Calculated properties

When Nb substituting for Mo (site 2 of 2) in Ba3MoO6 (R-3) (1 in 4) is calculated with DFT (PBEsol), the net spin magnetization integrated over the cell is 1 μB and the largest atomic spin magnetic moment is 0.093 μB.